Calculated properties

At the HSEsol level, a neutral In vacancy in Sr5InGe2 (Fmmm) (32-atom cell) shows a density of states N(E) averaged over approximately EF ± 0.4 eV of 0.493 states/eV per atom. According to DFT-r2SCAN, the (001) orthorhombic SnSeTe surface (Pnma) (8.8 Å thick layer) has a density of states N(E) averaged over approximately EF ± 0.2 eV of 0.122 states/eV per atom. At the PET-OMAD-S (machine-learned potential) level, Pb substituting for Sn in TiCoSn (Pnma) (1 in 8) shows a substitutional energy of 0.87 eV. At the r2SCAN+rVV10 level, a neutral Ti-on-Zn antisite in Sc2TiZnN (P4/mmm) (30-atom cell, from the pure elements) shows a defect formation energy of 2.07 eV.